Simulation summary

## GeSb2SeTe3, sheet, +0.5% uniaxial strain along a shortest lattice vector
CHGNet 0.3.0 (machine-learned potential) results
ΔE vs. the undeformed cell: 0.015 meV per atom
in-plane uniaxial stress (+ tensile, − compressive): 0.067 N/m

## FeCoPt2B4 [Pm], -1.6% biaxial strain in the (100) plane
LDA results
ΔE vs. the undeformed cell: 5.239 meV per atom
mean in-plane stress (negative in compression): -5.992 GPa

## 4H-SiC, (0001) biaxial strain, ε = +1.2%
GGA-PBE results
ΔE vs. the undeformed cell: 5.122 meV per atom
mean in-plane stress (negative in compression): 6.626 GPa

## AlLaO₃ [Imma, No. 74], (001) biaxial strain, ε = +3.6%
r²SCAN results
ΔE vs. the undeformed cell: 35.51 meV per atom
mean in-plane stress (negative in compression): 13.80 GPa

## CdTe, uniaxially strained by +0.8% along [001]
r²SCAN results
ΔE vs. the undeformed cell: 0.172 meV per atom
tension-positive uniaxial stress: 0.193 GPa

## Al₅Ta₃ [Pmmm, No. 47], (001) biaxial strain, ε = -1%
PET-OMat-S (machine-learned potential) results
ΔE vs. the undeformed cell: 2.085 meV per atom
mean in-plane stress (negative in compression): -2.079 GPa

## Cr₂FeS₄ [Fd3̄m, No. 227], uniaxially strained by +2.4% along [110], zero transverse strain
SevenNet-0 (machine-learned potential) results
ΔE vs. the undeformed cell: 1.581 meV per atom
tension-positive uniaxial stress: 1.236 GPa

## ordered Hf₀.₂₅Zr₀.₇₅O₂ [P4̄m2, No. 115], uniaxially strained by -3% along [001], zero transverse strain
PET-MAD-S 1.6 (machine-learned potential) results
ΔE vs. the undeformed cell: 10.28 meV per atom
tension-positive uniaxial stress: -10.25 GPa

## GePbCSn [P4̄m2, No. 115], -2.4% biaxial strain parallel to (001), zero out-of-plane strain
PET-OMAD-S (machine-learned potential) results
ΔE vs. the undeformed cell: 12.80 meV per atom
mean in-plane stress (negative in compression): -4.002 GPa

## anatase TiO₂ [I4₁/amd, No. 141], uniaxially strained by -2.25% along [001], zero transverse strain
GGA-PBE results
ΔE vs. the undeformed cell: 3.887 meV per atom
tension-positive uniaxial stress: -4.331 GPa

## ordered Ga₀.₇₅Al₀.₂₅N [Cm, No. 8], +3% biaxial strain parallel to (001), zero out-of-plane strain
GGA-PBE results
ΔE vs. the undeformed cell: 25.08 meV per atom
mean in-plane stress (negative in compression): 11.10 GPa

## VAlC₂ [P3m1, No. 156], (0001) biaxial strain, ε = -1%
PET-OMAD-S (machine-learned potential) results
ΔE vs. the undeformed cell: 3.098 meV per atom
mean in-plane stress (negative in compression): -4.767 GPa

## cubic AlCs₃F₆, uniaxially strained by +1% along [110]
GGA-PBEsol results
ΔE vs. the undeformed cell: 0.125 meV per atom
tension-positive uniaxial stress: 0.129 GPa

## TiNiLi₂S₄ [P2/m, No. 10], uniaxially strained by +2% along [001], zero transverse strain
PET-OMat-S (machine-learned potential) results
ΔE vs. the undeformed cell: 1.610 meV per atom
tension-positive uniaxial stress: 1.584 GPa

## Bi2Os2O7 [Fd-3m], -0.75% biaxial strain in the (001) plane
GGA-PBEsol results
ΔE vs. the undeformed cell: 1.504 meV per atom
mean in-plane stress (negative in compression): -2.360 GPa

## ordered Cd₀.₅Hg₀.₅Se [P4̄m2, No. 115], (001) biaxial strain, ε = +0.5%
revPBE results
ΔE vs. the undeformed cell: 0.157 meV per atom
mean in-plane stress (negative in compression): 0.167 GPa

## BaSrZr2O6 [Amm2], +2% biaxial strain in the (001) plane
GGA-PBEsol results
ΔE vs. the undeformed cell: 10.20 meV per atom
mean in-plane stress (negative in compression): 5.712 GPa

## Ti₂LaKO₆ [I4̄2m, No. 121], (001) biaxial strain, ε = -0.8%
GGA-PBE results
ΔE vs. the undeformed cell: 1.642 meV per atom
mean in-plane stress (negative in compression): -2.497 GPa

## ordered Hf₀.₅Zr₀.₅O₂ [P4̄m2, No. 115], (001) biaxial strain, ε = +0.8%
SevenNet-0+D3(BJ) (machine-learned potential) results
ΔE vs. the undeformed cell: 2.380 meV per atom
mean in-plane stress (negative in compression): 4.225 GPa

## hexagonal CsMgCl3 [P63/mmc], -1.2% biaxial strain in the (0001) plane
SevenNet-l3i5 (machine-learned potential) results
ΔE vs. the undeformed cell: 0.934 meV per atom
mean in-plane stress (negative in compression): -0.430 GPa

## WMoS4, sheet, -1% biaxial strain in its plane
Stillinger-Weber (force field) results
ΔE vs. the undeformed cell: 2.582 meV per atom
mean in-plane stress (σxx + σyy)/2 (negative in compression): -1.517 N/m

## Ni₃PtCo₂Fe₆ [Pm, No. 6], +2.4% biaxial strain parallel to (001), zero out-of-plane strain
EAM (force field) results
ΔE vs. the undeformed cell: 12.36 meV per atom
mean in-plane stress (negative in compression): 6.745 GPa

## 2H-Si₀.₅Ge₀.₅, (0001) biaxial strain, ε = +3%
SCAN results
ΔE vs. the undeformed cell: 22.96 meV per atom
mean in-plane stress (negative in compression): 5.760 GPa

## CdZrCSe [P3m1], -1% uniaxial strain along [0001]
r²SCAN results
ΔE vs. the undeformed cell: 0.451 meV per atom
tension-positive uniaxial stress: -0.641 GPa

## wurtzite MgTe [P63mc], -3.6% biaxial strain in the (0001) plane, other dimensions held
LDA results
ΔE vs. the undeformed cell: 25.70 meV per atom
mean in-plane stress (negative in compression): -3.729 GPa

## SnSiGe2 [P3m1], -1.2% uniaxial strain along [11-20]
PET-MAD-S 1.6+D3(BJ) (machine-learned potential) results
ΔE vs. the undeformed cell: 0.992 meV per atom
tension-positive uniaxial stress: -1.072 GPa

## PbSi₅C₃Ge₃ [P3m1, No. 156], uniaxially strained by +1.5% along [11̄00]
MACE-MPA-0 (machine-learned potential) results
ΔE vs. the undeformed cell: 1.126 meV per atom
tension-positive uniaxial stress: 1.414 GPa

## ordered In₀.₆Ga₀.₄N [Cm, No. 8], uniaxially strained by -0.75% along [010]
GFN1-xTB (tight binding) results
ΔE vs. the undeformed cell: 0.278 meV per atom
tension-positive uniaxial stress: -0.778 GPa

## 4H-ZnS, sheared by +4.5% between the [112̄0] and [11̄00] axes
GGA-PBEsol results
ΔE vs. the undeformed cell: 4.090 meV per atom
shear stress: 1.513 GPa

## V₃Ta₂Si [P6₃/mmc, No. 194], (0001) biaxial strain, ε = +4.5%
r²SCAN results
remark: doubtful
ΔE vs. the undeformed cell: 42.67 meV per atom

## Ta₂CoO₆ [C2/m, No. 12], -2.4% biaxial strain parallel to (001), zero out-of-plane strain
CHGNet 0.3.0 (machine-learned potential) results
ΔE vs. the undeformed cell: 11.57 meV per atom
mean in-plane stress (negative in compression): -6.284 GPa

## ordered Mg₀.₅Zn₀.₅O [R3̄m, No. 166], +2.4% biaxial strain parallel to (0001), zero out-of-plane strain
rigid-ion Morse (force field) results
ΔE vs. the undeformed cell: 13.49 meV per atom
mean in-plane stress (negative in compression): 9.136 GPa